DFT results

Bi2Li7S2Br9 (I4/mmm) | r2SCAN+D4 | mass per unit volume: 4.32 g/cm3 | decomposition energy ΔEd (compound minus competing phases): 64 meV atom⁻¹
PdNiCs2F6 (P4/mmm), transition: Néel | r2SCAN+U fit to orders | Curie–Weiss temperature ΘCW from exchange parameters fitted to magnetic orderings: -672 K
BiAsO4 (bismuth orthoarsenate) (I41/a) | r²SCAN | mass per unit volume: 7.61 g/cm3 | decomposition energy ΔEd (compound minus competing phases): -136 meV atom⁻¹ | cohesive energy (E_coh): 4.18 eV atom⁻¹ [experimental value: density 7.64 g/cm³ (tetrarooseveltite, scheelite type, from X-ray cell)]
B6P (boron subphosphide) (R-3m) | HSE | calculated direct band gap: 3.47 eV